Calculations on a germanium substitutional on bismuth (Ge(Bi)) in demicheleite-(Cl) (bismuth sulfochloride) (1 in 8) with rev-vdW-DF2 yield a net spin moment of the cell of 0.999 μB and a largest spin moment on one atom of 0.239 μB. Calculations on a (110) film of Ga2PAs (about 10 Å thick, with Sb for the outermost As) with HSE06 yield an electron affinity of 3.8 eV.